{"formula": "Zr3N2", "sg": "R-3c, no. 167", "case": "dilute-limit Cr incorporation", "xc": "DFT-PBEsol", "heat of solution of Cr [eV]": 2.34, "heat of solution of Cr at saturation [eV]": 2.34, "change of volume by one atom of Cr [Å³]": -8.0}